Calculated properties

Within DFT-LDA, a neutral vacancy on the Se sublattice in a sheet of HfSSe (36-atom cell, from the pure elements) (remark: doubtful: it includes the strain energy of another functional's geometry) is found to have a formation energy of 2.89 eV.

ZrSn2S3Se3 (Cm) was studied in DFT-LDA (remark: doubtful: it includes the strain energy of another functional's geometry), where its formation energy equals -0.73 eV/atom.